1. non-crystalline In–Ga–Zn oxide with [In]:[Ga]:[Zn] = 4:2:3, O atom (bonded to 3 In; 2.73 Å from the defect) at interstitial H (charge -1; as H on metal; nearest metals In at 1.9 Å, In at 2.1 Å, In at 3.0 Å, Zn at 3.3 Å and Ga at 3.6 Å): DFT (r2SCAN) (remark: such values missed their lab check; a learned potential made the glass; usually not the lowest form at this charge) ¹⁷O quadrupole coupling constant (C_Q) 5.05 MHz, asymmetry parameter η of the electric field gradient tensor 0.48
2. the gas-phase reaction SnCl3(OiPr) → SnHCl3 + Me2CO: transition-state theory on r2SCAN-D4//PBE0-D3(BJ) (remark: not checked against measurements) log10[k∞(200 °C)/s⁻¹] -5.8, log10[k∞(300 °C)/s⁻¹] -2.5, log10[k∞(400 °C)/s⁻¹] -0.1